Calculated properties

r2SCAN run on MgPd5Bi [P4/mmm] finished: calculated bandgap energy = 0.0 eV
G0W0 from HSE06 run on Mn₂FeO₃ [C2/m, No. 12], start: HSE06 finished: HSE06+G0W0 band gap = 2.35 eV, smallest direct QP gap between same-spin bands from one-shot GW on HSE06 = 2.37 eV, spin splitting of the conduction band edge (HSE06+G0W0) = 0.00 eV, VBM spin splitting (G0W0, HSE06 starting point) = 0.00 eV
r²SCAN+U run on Ni₉O₁₀ [P2/m, No. 10] (remark: the magnetic order is undecided) finished: largest site-resolved magnetic moment = 1.69 μ_B, saturation magnetic polarisation Js = 0.13 T, E(lowest non-FM order) − E(FM) = -48 meV per magnetic atom
r2SCAN run on Th₂(Te₂O₆)(SO₄)₂ [P2₁/c, No. 14] finished: E_f = -2.2 eV per atom
r2SCAN run on NaYF4 [P4/mmm] finished: net magnetization = 0.0 μB per atom
G0W0 from r²SCAN (with r²SCAN's spin-orbit coupling added) run on RbInO₂ [R3̄m, No. 166] finished: calculated G0W0+SOC direct band gap = 4.36 eV, calculated minimum direct gap minus fundamental gap from G0W0 with spin-orbit coupling = 0.17 eV
r²SCAN+rVV10 run on HgCdTe₂ [Pmn2₁, No. 31] finished: volumetric mass density = 7.06 g/cm^3, crystal binding energy relative to isolated atoms = 2.08 eV per atom
r²SCAN+U run on Mn₃F₈ [P1̄, No. 2] finished: volumetric mass density = 3.56 g/cm^3, E_compound − E_competing phases = 16 meV per atom
rev-vdW-DF2 run on Ti₂N₂IBr [Pmm2, No. 25] finished: net magnetization = 0.0 μB per atom
PBE run on LiBaNbO4 [Cc] finished: V/N = 17 Å³/atom
HSE06 run on LiBaAs₃P₄ [P1̄, No. 2] finished: calculated minimum direct band gap = 2.11 eV
r²SCAN+rVV10 run on Sc(OH)₂Br [P2₁/c, No. 14] finished: V/N = 15 Å³/atom
r2SCAN run on Sr₄Ta₂O₉ [C2/c, No. 15] finished: volumetric mass density = 6.58 g/cm^3, E_compound − E_competing phases = 7 meV per atom, crystal binding energy relative to isolated atoms = 6.51 eV per atom
r²SCAN+U run on SrCa₃Mn₂O₈ [P4mm, No. 99] finished: net magnetization = 0.0 μB per atom
r2SCAN run on LiPd₂Tl [I4/mmm, No. 139] finished: E_f = -0.4 eV per atom
r2SCAN run on NaCuZnTe2 [I-4m2] finished: net magnetization = 0.0 μB per atom
r²SCAN+rVV10 run on CdTe [P6₃/mmc, No. 194] finished: volumetric mass density = 7.13 g/cm^3, crystal binding energy relative to isolated atoms = 2.29 eV per atom, density of states at the Fermi energy = 0.192 per eV per atom [experiment: CdTe (F-43m): density 5.85 g/cm³ (300 K), cohesive energy 2.06 eV per atom (heats of formation)]
r2SCAN run on ScPtAl [Pnma] finished: G = 37 GPa, Young's modulus = 101 GPa
r2SCAN run on filled skutterudite CeRu₄Sb₁₂ finished: volumetric mass density = 8.21 g/cm^3, E_compound − E_competing phases = -25 meV per atom, crystal binding energy relative to isolated atoms = 3.91 eV per atom, density of states at the Fermi energy = 0.31 per eV per atom
r2SCAN run on UCuAsN [P4/nmm] finished: E_f = -1.1 eV per atom
r2SCAN run on NiCoO₂ [P4/mmm, No. 123] finished: volumetric mass density = 6.71 g/cm^3, E_compound − E_competing phases = 74 meV per atom, crystal binding energy relative to isolated atoms = 4.88 eV per atom
r2SCAN run on AgMn2FeSe4 [I-42m] finished: V/N = 24 Å³/atom
r2SCAN run on Sc₂Ni₃Si [P6₃/mmc, No. 194] finished: net magnetization = 0.0 μB per atom
r²SCAN+rVV10 run on LaMg₃As₃ [R3m, No. 160] finished: volumetric mass density = 4.42 g/cm^3, E_compound − E_competing phases = 24 meV per atom, crystal binding energy relative to isolated atoms = 3.75 eV per atom
r²SCAN+U run on MnFeF₆ [P2₁/c, No. 14] finished: volumetric mass density = 3.73 g/cm^3
r²SCAN+rVV10 run on FrIF [R3̄m, No. 166] finished: V/N = 41 Å³/atom
PBE run on Fe₂O₂(OH)Cl·H₂O [P2₁, No. 4] finished: V/N = 14 Å³/atom
r²SCAN+rVV10 run on Pb₂FeWO₆ [P2₁/c, No. 14] finished: volumetric mass density = 9.90 g/cm^3, E_compound − E_competing phases = 35 meV per atom, crystal binding energy relative to isolated atoms = 5.45 eV per atom, density of states at the Fermi energy = 0.21 per eV per atom
r²SCAN+U run on CuFe₅O₈ [R3̄m, No. 166] finished: V/N = 11 Å³/atom
r2SCAN run on NaHfTaWO₈ [I4̄, No. 82] finished: V/N = 12 Å³/atom
r2SCAN run on Li₁₀Hg₂S₇ [Fmm2, No. 42] finished: volumetric mass density = 3.35 g/cm^3, E_compound − E_competing phases = 17 meV per atom, crystal binding energy relative to isolated atoms = 3.19 eV per atom
r2SCAN run on Ti₄TaNb₂Hg [I4/mmm, No. 139] finished: largest site-resolved magnetic moment = 0.26 μ_B, saturation magnetic polarisation Js = 0.19 T, modulus of the electron spin polarization P(EF) = 4 %, E(lowest non-FM order) − E(FM) = 4 meV per magnetic atom